Calculated properties

Crystal & Case & Theory & Remark & Result \\
\hline
amorphous organosilicate dielectric (SiCOH) with a CH2 bridge fraction of 0.25 (model composition Si32C16O48H32) & reaction Si-O + NH3 → Si-NH2 + H-O of one molecule with one Si-O bond, site selected as typical, Si–O distance 1.62 Å, first shell of 4 O for the attacked Si and 2 Si for the leaving O, Si–O–Si = 144° & rev-vdW-DF2 on r2SCAN+rVV10 geometries & the same calculation in r2SCAN+rVV10 missed its lab check on reaction energies; the glass is a bond-switching model & reaction energy ΔE referenced to the isolated molecule and the bare glass, negative if favorable 1.18 eV \\
methylated amorphous SiO2 (a model of SiOCH), with 2.8 Si-CH3 and 1.4 OH per nm² & reaction O-[C3H9Si]* + TaCl5 → O-TaCl4* + [C3H9Si]Cl at a full inhibitor layer of (dimethylamino)trimethylsilane (bound by SiMe3(NMe2) + H* → SiC3H9* + C2H7N; 0.7 per nm²), 1.45 nm² cell & rev-vdW-DF2//r2SCAN+rVV10 & not checked against measurements; one patch of a glass that a learned potential made; the slab may have a lower form & transition-state energy relative to the separated reactants 1.26 eV; activation energy from the adsorbed state 1.71 eV; final-state energy with products adsorbed, relative to reactants at infinite separation -0.61 eV; reaction energy between isolated reactants and isolated products -0.15 eV \\